First-principles data

compound & symmetry & case & theory & remark & result \\
\hline
TiN(111), with a full layer of NH in the places of the next N & - & reaction N-TiCl3* + NH3 → N-TiCl2(NH2)* + HCl (co-reactant's ligand exchange; following N-H* + TiCl4 → N-TiCl3* + HCl; the grafted Ti is bonded to one N and two NH of the surface), 0.93 nm² slab cell & transition-state theory on rev-vdW-DF2//r²SCAN+rVV10 & r2SCAN+rVV10 missed its lab check on barriers; a lower path may exist; the products lie above the transition state & log10 of the rate of crossing the barrier in s⁻¹ (from the gas at 1 Torr, per free site, 100 °C) -8.0; log10 of the rate of crossing the barrier in s⁻¹ (from the gas at 1 Torr, per free site, 200 °C) -5.7; log10 of the rate of crossing the barrier in s⁻¹ (from the gas at 1 Torr, per free site, 300 °C) -4.1; log10 of the rate of crossing the barrier in s⁻¹ (from the gas at 1 Torr, per free site, 400 °C) -2.9; log10 of the rate constant of crossing the barrier in s⁻¹ (from the adsorbed state, 100 °C) -6.0; log10 of the rate constant of crossing the barrier in s⁻¹ (from the adsorbed state, 200 °C) -2.0 \\
diamond cubic Si & - & $\mathrm{F_{Si}}$ defect, charge state +1, off-center F, free-carrier scattering neglected, defect concentration 1×10²⁰ cm⁻³ & PBEsol (partly with r²SCAN force constants) + T-matrix and Boltzmann transport & the same calculation in r2SCAN missed its lab check on dopants that give free carriers; from a small supercell, whose images affect the defect strongly; rough, as an atom is too loosely held to be harmonic & lattice thermal conductivity at 200 K 48.3 W/(m K); lattice thermal conductivity at 400 K 30.2 W/(m K); lattice thermal conductivity at 600 K 22.6 W/(m K) \\
β-Si3N4 & P63/m & Mn on Si's site, charge 0, spin 3/2, about Cs symmetry, nucleus: Si with 4 N at 1.73 to 1.75 Å, 3.1 Å from the atom with the most spin, mean of 2 alike & DD-PBE0 on HSE06 geometries & - & net spin on the atom (in its Voronoi cell) 0.008 electrons \\
loss of one H atom from adsorbed CH$_2$CHCH to the surface, forming CHCHCH* and H*, on Si-terminated NiSi$_2$(111) & - & - & r²SCAN+rVV10//rev-vdW-DF2 & not checked against measurements & reaction energy (each species adsorbed separately) 0.25 eV \\
HfO$_2$ film on the GaAs(110) substrate & - & model's 6 Hf atoms bonded to five O and one As in the amorphous HfO2 in a stack & PBEsol on HSE06 geometries & atoms' shifts narrowly missed their lab check; one small model of the interface; the frozen core made Hf's shifts 21% too large in test molecules & mean initial-state Hf 4f binding-energy shift (relative to the mean line inside the amorphous HfO2) 0.13 eV; lowest initial-state Hf 4f binding-energy shift (relative to the mean line inside the amorphous HfO2) 0.01 eV; highest initial-state Hf 4f binding-energy shift (relative to the mean line inside the amorphous HfO2) 0.25 eV \\
O at the bcc Mo Σ19 (116)[1$\bar{1}$0] symmetric tilt boundary & - & 1 solute atom per 0.61 nm² & RPBE & only its sign in r2SCAN was checked against measurements & Rice-Wang change in the work of separation per solute atom (negative if embrittling) (solute left where the cleavage finds it) -1.30 eV \\
Si$_2$N$_2$O & Cmc2$_1$ & ($\mathrm{C_{N}}$ + $\mathrm{V_{N}}$) complex, charge -1, spin 1/2, about C1 symmetry, nucleus: N with 3 Si at 1.70 to 1.77 Å, 4.47 Å from the atom with the most spin & HSE06 hybrid DFT & - & net p spin on the atom (in its PAW sphere) 0.034 electrons \\
the reaction Al(N(CH3)2)3(g) + IrF6(g) + 3/2 H2(g) → IrAl(s) + 3 CH3NCH2(g) + 6 HF(g) & - & - & r²SCAN+rVV10//rev-vdW-DF2 & this method missed its lab check, putting depositions too far uphill & electronic reaction energy -3.19 eV; reaction free energy with each gas at 1 bar (200 °C) -7.40 eV; reaction free energy with each gas at 1 bar (300 °C) -8.25 eV; reaction free energy with each gas at 1 bar (400 °C) -9.09 eV \\
F on O's site in amorphous In-Ga-Zn oxide (In:Ga:Zn = 3:1:1) & - & at an O site originally bonded to Zn at 1.91 Å, Zn at 1.94 Å, In at 2.10 Å, Fermi level at the conduction band minimum, against ½F2 and ½O2 & HSE06 (relaxed in HSE06) & a learned potential made the glass; not checked against measurements; one site in one model; may include the glass's own relaxation & formation energy (charge +1) -1.30 eV \\
BBB* → B2* + B* step on the Si-terminated IrSi(011) slab (axes b < a < c) & - & - & optB88-vdW//rev-vdW-DF2 & not checked against measurements & reaction energy (each species adsorbed separately) 0.30 eV \\
4H-SiC & - & $\mathrm{B_{i}}$ defect, 4H polytype, charge +2, spin 1/2, about C3v symmetry, nucleus: C with 4 Si at 1.88 to 1.90 Å, 4.22 Å from the atom with the most spin, mean of 3 alike & r²SCAN on HSE06 geometries & in a test radical the isotropic part was over 25% off the all-electron value & isotropic ¹³C hyperfine coupling a 26.3 MHz; axial ¹³C hyperfine coupling b (A∥ = a + 2b) 2.46 MHz \\
amorphous MoO3 with 4.1 OH per nm² (a model of molybdenum's native oxide) & - & reaction O-H* + MoO2Cl2 → O-MoO2Cl* + HCl at a full inhibitor layer of aniline (bound by aniline + OH* → C6H6N* + H2O; 2.7 per nm²), less one molecule per cell,, 1.46 nm² cell, gas at 10 Pa & transition-state theory on r²SCAN+rVV10 & not checked against measurements; from a constrained structure, not a true saddle; one patch of a glass that a learned potential made; with estimated vibrations & log10 of the reaction probability per collision (400 °C) -2.9 \\
monoclinic HfO$_2$ & - & $\mathrm{Rh_{Hf}}$ defect & G0W0@r²SCAN + r²SCAN relaxation energies & less sure for a partly filled d or f shell; the host's gap may be too narrow; not converged with the cell's size; not checked against measurements & transition level above valence band (0/-1) 2.02 eV; transition level above valence band (-1/-3) 4.35 eV \\
V_N near the Al$_{0.5}$Ga$_{0.5}$N/GaN(0001) interface, with the Al$_{0.5}$Ga$_{0.5}$N pseudomorphic & - & 1.0 Å into the Al$_{0.5}$Ga$_{0.5}$N from interface 1, the Ga-face (0001) of GaN against Al$_{0.5}$Ga$_{0.5}$N, site bonded to 1 Al + 3 Ga & TASK & one site in one model; the same calculation in HSE06 missed its lab check & effective correlation energy U (charge +2) -0.17 eV; effective correlation energy U (charge +1) 2.91 eV; effective correlation energy U (charge 0) 0.15 eV \\
reduced-density amorphous InGaZnO$_4$ (ρ = 4.75 g cm⁻³) & - & O atom (neighbours Zn at 1.85 Å (which has 3 O), Ga at 1.86 Å (4 O), In at 2.19 Å (5 O)), quenched sample no. 1, free of defects, convolved with a 1 eV broadening function, energies calibrated on the observed peak of ZnO & r²SCAN with a full core hole & not checked against measurements; a learned potential made the glass & peak cross-section of the O K-edge absorption (1st of 4 peaks) 1.31 Mb; peak cross-section of the O K-edge absorption (2nd of 4 peaks) 0.75 Mb; peak cross-section of the O K-edge absorption (3rd of 4 peaks) 0.59 Mb; peak cross-section of the O K-edge absorption (4th of 4 peaks) 0.44 Mb \\
reaction Ru(cyclo[CH2CHCHCHCHCH])(C6H6)* → Ru(C6H6)* + cyclo[CH2CHCHCHCHCH]* on Ru/Si-terminated CsCl-type RuSi(110) & - & - & RPBE//rev-vdW-DF2 & - & activation barrier from the adsorbed reactant 0.73 eV \\
Al atom inserted into amorphous Ta$_{50}$C$_{25}$N$_{25}$ & - & starting positions at the largest voids, after relaxation, mean over sites & r2SCAN meta-GGA & not checked against measurements; a learned potential made the glass; the glass settled further at some sites & solution energy (against bulk Al) 0.20 eV \\
amorphous InGaZnO_x (In/Ga/Zn molar ratio 3/1/2) & - & In atom (bonded to 6 O; 3.32 Å from the defect) at interstitial H (charge -1; as H on metal; nearest metals In at 1.8 Å, In at 2.1 Å, Zn at 2.6 Å, Ga at 3.1 Å and In at 3.2 Å) & r2SCAN meta-GGA & not checked against measurements; a learned potential made the glass; usually not the lowest form at this charge; without the cell's charged background, about 0.2 eV higher per unit of positive charge; with the core hole its sign may differ & initial-state In 1s binding-energy shift (relative to its element's mean in the defect-free film) 0.25 eV; initial-state In 1s binding-energy shift (relative to the same atom without the defect) 0.24 eV \\
MgO in the rock-salt structure & - & film orientation: (001), biaxial strain: +1%, SG: I4/mmm, axes: pseudocubic, a ≤ b & PBEsol on r²SCAN+rVV10 geometries & not checked against measurements & mean Born effective charge of Mg along a 1.97 e; mean Born effective charge of Mg along b 1.97 e; mean Born effective charge of Mg along c 1.96 e; mean Born effective charge of O along a -1.97 e; mean Born effective charge of O along b -1.97 e; mean Born effective charge of O along c -1.96 e \\
wurtzite AlN & - & ($\mathrm{O_{N}}$ + $\mathrm{Si_{Al}}$) complex, defect charge of 0 & r2SCAN meta-GGA & such values missed their lab check, which had only other elements & initial-state Al 2p binding-energy shift from the perfect crystal (one atom 2.1 Å from the defect's centre) 0.22 eV; initial-state Al 2p binding-energy shift from the perfect crystal (one atom 2.2 Å from the defect's centre) 0.21 eV; initial-state Al 2p binding-energy shift from the perfect crystal (one atom 2.3 Å from the defect's centre) 0.04 eV; initial-state Al 2p binding-energy shift from the perfect crystal (one atom 2.9 Å from the defect's centre) 0.22 eV; initial-state Al 2p binding-energy shift from the perfect crystal (one atom 3.3 Å from the defect's centre) 0.22 eV; initial-state Al 2p binding-energy shift from the perfect crystal (mean over 3 atoms 4.1 Å from the defect's centre) -0.06 eV \\
Ag-doped Σ9 (114)[1$\bar{1}$0] symmetric tilt grain boundary of fcc Cu & - & Cu-site substitution in the boundary plane, coverage one solute per 1.08 nm² & r2SCAN meta-GGA & this method missed its lab check & segregation energy from a substitutional site in bulk Cu (negative if bound) -0.01 eV \\
methylated a-SiO$_2$ (SiOCH model) with 2.8 Si-CH$_3$ and 1.4 OH per nm² & - & tricarbonyl(trimethylenemethane)ruthenium adsorbed on a full inhibitor layer of bis(dimethylamino)dimethylsilane (bound by SiMe2(NMe2)2 + H* → SiC4H12N* + C2H7N; 0.7 per nm²), lateral cell area: 1.45 nm² & transition-state theory on r²SCAN+rVV10 & not checked against measurements; one patch of a glass that a learned potential made; the slab may have a lower form; with estimated vibrations & Arrhenius activation energy of molecular desorption (250 °C) 0.48 eV; log10 of the prefactor of molecular desorption in s⁻¹ (250 °C) 17.6; log10 of the rate constant of molecular desorption in s⁻¹ (150 °C) 11.8; log10 of the rate constant of molecular desorption in s⁻¹ (250 °C) 13.0 \\
Pca2₁ HfO$_2$ with an uncompensated oxygen-vacancy concentration of 6.25% of the O sublattice & - & stress-free Hf$_{32}$O$_{60}$ supercell, uniform polarization switching through the Pbcm phase, oxygen passing through the cation planes & HSE06 on r²SCAN+rVV10 geometries & not checked against measurements & switching barrier 153.5 meV per formula unit \\
gas-phase reaction MgEt2 + H2O → MgEt(OH) + C2H6 & - & - & r²SCAN-D4//PBE0-D3(BJ) & not checked against measurements; the reactants first form a complex; the barrier from the reactants' complex may be much higher & activation enthalpy at 298 K (one step, from separated reactants) -55.5 kJ/mol \\
organosilicate glass (SiCOH) with one methyl group to three Si (modelled as Si30C10O55H30) & - & reaction Si-CH3 + HF → Si-F + CH4 of one molecule with one Si-CH3 bond, at one 1.83 Å bond picked for a low transition state, with the attacked Si bonded to 3 O and 1 C, and the leaving C to 3 H and 1 Si at angles of 109°, 111° and 113° to the bond & r²SCAN on r²SCAN+rVV10 geometries & not checked against measurements; the glass is a bond-switching model & energy of the molecule beside the bond before it reacts (relative to the free gas and the empty glass) -0.20 eV \\
loss of one H atom from adsorbed AlH$_2$Cl to the surface, forming AlHCl* and H*, on Al-terminated RuAl(100) & - & - & RPBE//rev-vdW-DF2 & - & activation barrier from the adsorbed reactant 0.97 eV; energy of the transition state relative to the gas-phase reactant -0.97 eV \\
OH adsorbed on a free sheet of graphene & - & coverage 0.77 per nm², intact & r²SCAN+rVV10 & - & net Bader charge on the adsorbate -0.46 e; work function change on adsorption 0.35 eV; magnitude of the adsorbate's Hirshfeld spin moment 0.05 μB \\
gas-phase reaction CH3CH2CCH → CH3CHCCH + H & - & - & RPBE//PBE0-D3(BJ) & not checked against measurements & reaction enthalpy at 298 K 330.2 kJ/mol \\
dissociative electron ionisation of an isolated ReO$_3$F molecule into ReO$_3$⁺, atomic fluorine and 2 outgoing electrons & - & - & B2GP-PLYP-D3(BJ)//ωB97X-D3(BJ) & not checked against measurements & thermochemical threshold energy at 0 K 15.74 eV \\
free pair of neutral helium and beryllium atoms & - & energies in the center-of-mass system, collision at zero impact parameter, lowest state found & scalar-relativistic CCSD(T) & not checked against measurements & distance of closest approach (at 1 eV) 1.707 Å; distance of closest approach (at 3 eV) 1.133 Å; distance of closest approach (at 10 eV) 0.788 Å; distance of closest approach (at 30 eV) 0.564 Å; distance of closest approach (at 100 eV) 0.3464 Å; distance of closest approach (at 300 eV) 0.1827 Å \\
free pair of neutral palladium and lead atoms & - & energies in the center-of-mass system, collision at zero impact parameter, lowest state found & scalar-relativistic ωB97M-V & not checked against measurements & distance of closest approach (at 300 eV) 1.014 Å; distance of closest approach (at 1000 eV) 0.759 Å; distance of closest approach (at 3000 eV) 0.557 Å \\
zinc blende BN & - & $\mathrm{La_{B}}$ defect, electrically neutral & HSE06 (partly with r²SCAN force constants) + T-matrix & not checked against measurements; from a small supercell, whose images affect the defect strongly & resonant phonon-scattering frequency 4.5 THz \\